At the DD-PBE0 on HSE06 geometries level, a C-on-O substitution complexed with a vacant O site in beta-Ga2O3 (charge -1, spin 1/2, on the O site with 3 Ga at a mean 1.91 Å and the O site with 4 Ga at a mean 2.01 Å, about Cs symmetry, nucleus: Ga with 3 O at 1.86 to 1.89 Å, with the most spin) (remark: this charge is never the stable one; the isotropic part lacks core polarization) shows a ⁶⁹Ga isotropic hyperfine coupling of 3210 MHz and a b(⁶⁹Ga) (axial hf term, A∥ = a + 2b) of 87.1 MHz.

According to ωB97X-D3(BJ), the gas-phase abstraction Mo((CH3)3CN)2(N(CH3)2)2 + OH → Mo(CH3C(CH2)(CH3)N)((CH3)3CN)(N(CH3)2)2 + H2O has a d(C-H) for the reacting bond of reactant 1 of 1.10 Å, a MBO(C–H) for the reacting bond in the first reactant of 0.97, a Hirshfeld stockholder charge of the first reactant's molybdenum atom of 0.76 e and a C Hirshfeld charge (reaction site, first reactant) of -0.12 e.

At the DD-RSH-CAM level, a Ti-on-Al substitution in Al3As4In (P-43m, No. 215) (ordered alloy) (remark: this method missed its lab check on levels) shows a zero-phonon line for hole capture in charge state -1 of 1.55 eV, a dFC (hole capture, initial charge state -1) of 0.15 eV, a mean phonon energy ħω for hole capture at q = -1 of 30 meV, a lower bound on the HR factor for hole capture at charge -1 of 5.1, a classical barrier height Eb for nonradiative h⁺ capture at q = -1 of 3.22 eV and a PL peak position for radiative hole capture by the -1 charge state of 1.40 eV.

According to r²SCAN, interstitial O in baddeleyite (O2Zr) (total magnetic moment 0 μB for q = +2 and 1 μB for q = +1) (remark: one charge is never the lowest (negative U); from an extrapolated curve; such values missed their lab check) has a reorganization energy in charge state +2, from the optimized geometry of charge state +1 of 0.88 eV and a Huang–Rhys factor in charge state +2, starting from the geometry of charge state +1 of 16.